Compound	Space group	Functional	Remark	Result
AgSn	Cmmm	WC	doubtful	near-Fermi-level density of states (DOS, window half-width ≈ 0.2 eV) 0.423 states/eV per atom
IrNO2F6	Cmmm	DFT-LDA	doubtful: it includes the strain energy of another functional's geometry	enthalpy of formation -1.35 eV/atom